Computed values

HfSi3 (space group Pmma) / DFT-r2SCAN / calculated electronic band gap 0.00 eV
NiGaF5 (space group C2/c) / r2SCAN+U / calculated electronic band gap 4.71 eV
NbRuS4 (space group C2/m) / r2SCAN+rVV10 / calculated electronic band gap 0.45 eV
Fe4SiCl12F4 (space group F-43m) / r2SCAN+U+rVV10 / calculated electronic band gap 1.60 eV
Fe2ScSbS5 (space group C2/m) / HSE06+D3 / calculated electronic band gap 1.84 eV
SrCaAgF5 (space group Pna21) / DFT-r2SCAN / calculated electronic band gap 3.33 eV
AgTaSb2S6 (space group Pmc21) / r2SCAN+rVV10 / calculated electronic band gap 0.50 eV
Ga3O2N (space group Pnma) / DFT-r2SCAN / calculated electronic band gap 1.86 eV
Ca2ScS4 (space group Cmmm) / DFT-r2SCAN / calculated electronic band gap 0.00 eV
Si4SO10 (space group C2) / DFT-HSE06 / calculated electronic band gap 5.25 eV
BaYNiO4 (space group Pmmm) / r2SCAN+U / calculated electronic band gap 0.00 eV
PtInS4 (space group P3) / r2SCAN+rVV10 / calculated electronic band gap 0.84 eV
Sr5GeP2 (space group C2/c) / DFT-HSE06 / calculated electronic band gap 0.36 eV
Ta4O5 (space group P42/nmc) / DFT-r2SCAN / calculated electronic band gap 0.00 eV
zirconium dioxide (space group P21/m) / r2SCAN+rVV10 / calculated electronic band gap 4.79 eV [experimental value: ZrO2 (phase not stated): band gap = 5.8 eV (indirect)]
Mn2Si3O8 (space group P2221) / DFT-HSE06 / calculated electronic band gap 2.53 eV
AgAlTi2O6 (space group C2/m) / DFT-r2SCAN / calculated electronic band gap 1.42 eV
Cu2AlS3 (space group Cc) / DFT-r2SCAN / calculated electronic band gap 0.00 eV
KHg4SbTe3 (space group P-43m) / r2SCAN+rVV10 / calculated electronic band gap 0.00 eV
InNbWN4 (space group P4122) / DFT-r2SCAN / calculated electronic band gap 0.00 eV
Mg3Al3N5 (space group R-3m) / DFT-HSE06 / calculated electronic band gap 2.57 eV
Tc5Au9Tl26 (space group P21/m), spin-paired calculation / DFT-r2SCAN / calculated electronic band gap 0.00 eV
Zr2N2Te (space group P63/mmc) / r2SCAN+rVV10 / calculated electronic band gap 0.00 eV
HfSiF8 (space group Pca21) / r2SCAN+rVV10 / calculated electronic band gap 7.15 eV